At the DFT-PBEsol level, Rb5RaK4Cu2Sb4 (space group Cm) (close pair) shows a shortest distance between the two Ra atoms of 4.024 Å.